Calculated properties

Compound  Space group  Case  Functional  Remark  Result  experiment
InAlPAs  Pmn21  -  r2SCAN  -  E_f -0.52 eV atom⁻¹  -
rutile TiO2  P42/mnm  neutral O vacancy, under -1% of biaxial strain in the (001) plane, 48-atom cell  PBEsol  doubtful: the moment doesn't fit the electron count, so bands are partly filled on this k-mesh  calculated widest gap in the density of states around EF 2.030 eV; calculated HOMO-LUMO energy gap ΔEHL 0.000 eV  undoped TiO2 (rutile, P42/mnm): band gap = 3.0 eV
rhombohedral Li2NbO6Ta  R3  -  r2SCAN  -  mean atomic volume 10.5 Å^3/atom  -
GeHf2O6  C2  -  PBEsol  doubtful  direction-averaged hole mass mh (harmonic mean) 4.180 mₑ  -
AlB2-type niobium diboride  P6/mmm  neutral B(i), 24-atom host supercell, Nb-rich regime  r2SCAN  -  formation energy E_f 7.29 eV  -
tetragonal GaSnTe2  P4/mmm  -  PBEsol  -  mean atomic volume 27.8 Å^3/atom  -
rhombohedral potassium niobate  R3m  Cd(K), 1/7 substitution  PBEsol  -  substitution energy E_sub 3.25 eV  -
Nb2O5  -  neutral O vacancy (site 4 of 5) in a sheet, 28-atom cell  PBEsol  doubtful  vacuum work function 4.98 eV  -